| Compound | Space group | Method | Formation energy [eV/atom] |
|---|---|---|---|
| Ca2MgO3 | Imm2 | DFT-r2SCAN | -3.07 |